Cs2SiF6 (space group Fm-3m) by DFT-PBEsol -> computed band gap 7.23 eV
Ga2STe2 (space group Imm2) by DFT-r2SCAN -> lattice constant a 4.137 Å, lattice constant b 12.02 Å, lattice constant c 5.871 Å, density 4.856 g/cm³, mean distance to the nearest neighbour 2.395 Å
Mg8Te7O (space group P3m1) by DFT-PBEsol (remark: doubtful) -> mean electronic relative permittivity 6.408, mean lattice thermal conductivity at 300 K 2.131 W/(m K), lattice thermal conductivity across the c axis at 300 K 2.221 W/(m K), lattice thermal conductivity along the c axis at 300 K 1.953 W/(m K), mean lattice thermal conductivity at 300 K with a single isotope of each element 2.162 W/(m K), long-wavelength refractive index (mean over directions) 2.531
aluminum nitride (space group #136) by DFT-HSE06 -> computed band gap 5.24 eV; vs experiment: AlN (2H, P63mc): band gap = 6.2 eV (300 K)
Cd2Hg3STe4 (space group Cm), -1.6% uniaxial strain along [010] by DFT-PBEsol -> lowest optical phonon at the zone centre (negative if imaginary) 19.19 cm⁻¹
Mo-Ni compound MoNi2 (space group #227) by DFT-PBEsol -> energy of formation -0.03 eV/atom
cadmium aluminum bismuth telluride CdAlBiTe (space group #160) by PET-OMAD-S (machine-learned potential) -> bulk modulus 41 GPa
lanthanum gallium fluoride LaGaF6 (space group #225) by DFT-PBEsol -> Poisson's ratio (Hill average) 0.340
CsBaCO3F (space group P-6m2) by DFT-r2SCAN -> mean electron mass 0.54 m_e
ScPd (space group Pm-3m) by DFT-PBEsol -> density of states within about 0.4 eV of the Fermi level 0.718 states/eV per atom
CsNaPH (space group #156) by DFT-PBEsol -> volume 26.3 Å³/atom
scandium palladium phosphide ScPdP (space group #216) by DFT-HSE06 -> computed smallest direct gap 1.468 eV
TiCr5Ga2 (space group P-4m2) by DFT-r2SCAN -> lattice constant a 4.658 Å, lattice constant c 4.582 Å, density 7.470 g/cm³, mean distance to the nearest neighbour 2.337 Å
HgPO2I (space group #11) by r²SCAN+D3(BJ) (remark: doubtful) -> hole mass (harmonic mean over directions) 1.235 m_e
nickel indium germanide Ni2In2Ge (space group #164) by DFT-PBEsol -> phonon-limited resistivity at 300 K 12.6 μΩ cm
Zn2SSe (space group #141), at 2 GPa by r²SCAN+D4 -> density of states within about 0.2 eV of the Fermi level 0.189 states/eV per atom
titanium niobium vanadium nitride TiNbVN3 (space group #8) by PET-OMAD-S (machine-learned potential) (remark: without LO-TO splitting) -> top optical phonon 652 cm-1
CoSi (space group Pnma), -1.2% biaxial strain in the (001) plane by MACE-MPA-0 (machine-learned potential) -> volume 11.4 Å³/atom
AgNbSe3 (space group Cmcm) by DFT-r2SCAN -> lowest optical phonon at the zone centre (negative if imaginary) 27.59 cm⁻¹
SrCoS2O8 (space group C2/m) by PET-OMat-S (machine-learned potential) -> lowest optical phonon at the zone centre (negative if imaginary) -51.63 cm⁻¹
InAlPAs (space group #160), +0.5% biaxial strain in the (0001) plane by DFT-HSE06 -> computed smallest direct gap 2.028 eV
PH2F3 (space group #63), at 1 GPa by HSE06+D3 -> lattice constant a 5.630 Å, lattice constant b 7.690 Å, lattice constant c 6.046 Å, density 2.283 g/cm³, mean distance to the nearest neighbour 1.495 Å, shortest distance from H to its first shell of neighbours 1.379 Å
K-Na-Cd-Sn compound KNaCdSn (space group #216) by DFT-PBEsol (remark: without LO-TO splitting) -> top optical phonon 158 cm-1
gold silver sulfide AuAgS4 (space group #13) by DFT-PBEsol -> shear modulus (Hill average) 21.97 GPa, Young's modulus (Hill average) 56.83 GPa, Poisson's ratio (Hill average) 0.294, longitudinal speed of sound in a polycrystal 3.510 km/s, transverse speed of sound in a polycrystal 1.897 km/s